compound & space group & theory & result \\
\hline
Ge2 O6 Zr1 & P-31m, no. 162 & HSE & calculated least direct gap 5.50 eV; calculated band gap with spin-orbit coupling 5.32 eV \\
realgar (As$_{4}$S$_{4}$) & P2$_{1}$/c, no. 14 & G₀W₀@r2SCAN (with r2SCAN's spin-orbit coupling added) & calculated least direct gap by G0W0 with spin-orbit coupling 3.08 eV; calculated excess of the least direct gap over the band gap by G0W0 with spin-orbit coupling 0.13 eV \\